Simulation summary

cubic BaTiO3, under an applied pressure of 3 GPa / PBEsol / effective mass of electrons: 0.55 m0 [experiment: BaTiO3 (phase not stated) at ambient pressure: electron mass = 10 m_e (smallest effective mass, slightly oxygen-deficient)]
MgZn4O5 (R3m), +3% biaxial strain in the (0001) plane / PBE / reciprocal of the direction-averaged inverse hole effective mass: 0.526 m0 / strain energy: 15.62 meV/atom / average in-plane normal stress (+ tensile, − compressive): 6.735 GPa
Sr2ZrHfO6 (No. 124) / MACE-MPA-0 (machine-learned potential) / heat of formation: -3.47 eV/atom
Pb2CGe (No. 115) / PBEsol / calculated energy band gap: 0.00 eV